Calculated properties

Crystal	Case	Theory	Remark	log10 of the net rate per site in s⁻¹ at 150 °C, ignoring competing reactions	log10 of the net rate per site in s⁻¹ at 250 °C, ignoring competing reactions	log10 of the net rate per site in s⁻¹ at 350 °C, ignoring competing reactions
amorphous SiO₂ surface bearing 4.1 OH groups per nm²	reaction [CH3O3S]* + HfCp(NMe2)3 → NMe2* + [CH3O3S]Hf(C5H5)(NMe2)2 (HfCp(NMe2)3 = (cyclopentadienyl)tris(dimethylamido)hafnium) at a full inhibitor layer of methanesulfonic acid (bound by MeSO3H + OH* → CH3SO3* + H2O; 3.4 per nm²), 1.45 nm² slab cell, gas phase at 10 Pa	transition-state theory on r²SCAN+rVV10	not checked against measurements; an unconfirmed saddle; one patch of a glass that a learned potential made; the slab has a lower form; with estimated vibrations	-13.4	-11.8	-10.7